Computed values

MACE-MPA-0 (machine-learned potential) gives Al3PN2 in Cmc21 a Voigt–Reuss–Hill shear modulus of 63.53 GPa, an E_VRH of 165.8 GPa, a Poisson's ratio from the Hill-averaged bulk and shear moduli of 0.305, a calculated Vickers hardness (empirical relation) of 9.593 GPa, a v_L (polycrystal) of 8.839 km/s and a polycrystalline transverse sound velocity of 4.679 km/s.
Measurements on Si (Fd-3m) find a shear modulus of 66.2 GPa and a Young's modulus of 163 GPa (single crystal, listed for {111} crack plane). MACE-MPA-0 (machine-learned potential) predicts that hexagonal diamond silicon in No. 194 has a Voigt–Reuss–Hill shear modulus of 53.12 GPa, an E_VRH of 132.3 GPa, an elastic stiffness constant C11 of 158.6 GPa, an elastic stiffness constant C12 of 58.16 GPa, an elastic stiffness constant C13 of 32.41 GPa and an elastic stiffness constant C33 of 216.9 GPa.
CHGNet 0.3.0 (machine-learned potential) gives Hf₂NbTiO₈ in No. 111 a Voigt–Reuss–Hill shear modulus of 49.20 GPa, an E_VRH of 136.9 GPa, an elastic stiffness constant C11 of 288.4 GPa, an elastic stiffness constant C12 of 178.1 GPa, an elastic stiffness constant C13 of 152.1 GPa and an elastic stiffness constant C33 of 355.4 GPa.
PET-OMAD-S (machine-learned potential) predicts that Cd5HgS5Se in P3m1 has a Voigt–Reuss–Hill shear modulus of 15.51 GPa, an E_VRH of 42.72 GPa, an elastic stiffness constant C11 of 79.54 GPa, an elastic stiffness constant C12 of 50.25 GPa, an elastic stiffness constant C13 of 43.01 GPa and an elastic stiffness constant C33 of 91.02 GPa.
Experiment gives Si3N4 (P63/m) a Young's modulus of 310 GPa (ceramic, hot-pressed, Si3N4 > 95%). Experiment gives Si3N4 (phase not stated) a shear modulus of 119 GPa and a Poisson's ratio of 0.24 (ceramic, hot-pressed). PET-MAD-S 1.6 (machine-learned potential) gives willemite-II silicon nitride a Voigt–Reuss–Hill shear modulus of 154.5 GPa, an E_VRH of 386.5 GPa, an elastic stiffness constant C11 of 380.0 GPa, an elastic stiffness constant C12 of 197.9 GPa, an elastic stiffness constant C44 of 220.2 GPa and a Poisson's ratio from the Hill-averaged bulk and shear moduli of 0.251.
GFN1-xTB (tight binding) predicts that In3PAs2 in I-4m2 has a Voigt–Reuss–Hill shear modulus of 16.87 GPa, an E_VRH of 46.09 GPa, an elastic stiffness constant C11 of 84.07 GPa, an elastic stiffness constant C12 of 37.89 GPa, an elastic stiffness constant C13 of 49.69 GPa and an elastic stiffness constant C33 of 73.05 GPa.
CHGNet 0.3.0 (machine-learned potential) gives La₂FeAlO₆ in No. 123 a Voigt–Reuss–Hill shear modulus of 80.09 GPa, an E_VRH of 208.1 GPa, an elastic stiffness constant C11 of 280.4 GPa, an elastic stiffness constant C12 of 127.8 GPa, an elastic stiffness constant C13 of 120.2 GPa and an elastic stiffness constant C33 of 260.8 GPa.
PET-MAD-S 1.6+D3(BJ) (machine-learned potential) predicts that Hg₆SeSTe₄ in No. 21 has a Voigt–Reuss–Hill shear modulus of 11.66 GPa, an E_VRH of 32.16 GPa, a Poisson's ratio from the Hill-averaged bulk and shear moduli of 0.379, a v_L (polycrystal) of 2.764 km/s, a polycrystalline transverse sound velocity of 1.221 km/s and a θ_D^el of 128.8 K.
PET-OMat-S (machine-learned potential) gives Ni₃Ag₃Sn₂ in No. 6 a Voigt–Reuss–Hill shear modulus of 21.91 GPa, an E_VRH of 61.33 GPa, a Poisson's ratio from the Hill-averaged bulk and shear moduli of 0.399, a v_L (polycrystal) of 3.707 km/s, a polycrystalline transverse sound velocity of 1.518 km/s and a θ_D^el of 202.7 K.
DFT-PBEsol gives InAlSb2 in P3m1 a Voigt–Reuss–Hill shear modulus of 24.05 GPa, an E_VRH of 61.79 GPa, an elastic stiffness constant C11 of 82.90 GPa, an elastic stiffness constant C12 of 33.48 GPa and an elastic stiffness constant C13 of 24.96 GPa.
SevenNet-l3i5 (machine-learned potential) gives TiNbCoAl5 in P4/mmm a Voigt–Reuss–Hill shear modulus of 30.77 GPa, an E_VRH of 85.26 GPa, an elastic stiffness constant C11 of 157.0 GPa, an elastic stiffness constant C12 of 145.2 GPa, an elastic stiffness constant C13 of 86.74 GPa and an elastic stiffness constant C33 of 170.5 GPa.
PET-OMat-S (machine-learned potential) gives Hg₂ZnSTe₂ in No. 156 a Voigt–Reuss–Hill shear modulus of 11.08 GPa, an E_VRH of 30.32 GPa, an elastic stiffness constant C11 of 49.51 GPa, an elastic stiffness constant C12 of 32.78 GPa, an elastic stiffness constant C13 of 27.34 GPa and an elastic stiffness constant C33 of 76.28 GPa.
PET-OMat-S (machine-learned potential) predicts that Sc₂GaN₃ in No. 139 has a Voigt–Reuss–Hill shear modulus of 129.9 GPa, an E_VRH of 316.9 GPa, an elastic stiffness constant C11 of 375.2 GPa, an elastic stiffness constant C12 of 49.96 GPa, an elastic stiffness constant C13 of 131.4 GPa and an elastic stiffness constant C33 of 322.7 GPa.
SevenNet-0 (machine-learned potential) gives La₂MnCoSi₂ in No. 115 a Voigt–Reuss–Hill shear modulus of 21.14 GPa, an E_VRH of 57.26 GPa, an elastic stiffness constant C11 of 102.1 GPa, an elastic stiffness constant C12 of 45.63 GPa, an elastic stiffness constant C13 of 57.06 GPa and an elastic stiffness constant C33 of 71.79 GPa.
PET-OMat-S (machine-learned potential) gives BaCd₂Sb₂ in No. 164 a Voigt–Reuss–Hill shear modulus of 14.66 GPa, an E_VRH of 38.54 GPa, an elastic stiffness constant C11 of 63.20 GPa, an elastic stiffness constant C12 of 20.57 GPa, an elastic stiffness constant C13 of 24.09 GPa and an elastic stiffness constant C33 of 49.46 GPa.
SevenNet-l3i5 (machine-learned potential) gives CSi₂O₆ in No. 5 a Voigt–Reuss–Hill shear modulus of 60.57 GPa, an E_VRH of 142.1 GPa, a Poisson's ratio from the Hill-averaged bulk and shear moduli of 0.173, a v_L (polycrystal) of 7.377 km/s, a polycrystalline transverse sound velocity of 4.640 km/s and a θ_D^el of 688.7 K.